Computed values

With ωB97X-D3(BJ), we obtain for gaseous SiF3(hmds) (name: (bis(trimethylsilyl)amino)trifluorosilane) a q_Hirshfeld(central Si) of 0.59 e, a Hirshfeld charge q(F) per atom of -0.19 e and a summed Hirshfeld atomic charges of the bis(trimethylsilyl)amido ligand of -0.04 e.